formula & case & theory & partial charge on Y from IAO population analysis [e] & intrinsic atomic orbital charge on the oxalate ligand [e] & ⟨q$_{IAO}$⟩ of the H₂O ligands [e] & most positive H atomic charge (IAO) [e] \\
\hline
[Y(C$_{2}$HO$_{4}$)(H$_{2}$O)$_{6}$]²⁺ complex in water & square antiprismatic, singlet, ligand bound by 2 carboxyl O, protonated at carboxyl O; ligand, in any protonation state: oxalate & ωB97M-V/SMD//B3LYP-D4 with no outer waters & 1.50 & -0.59 & 0.18 & 0.445 \\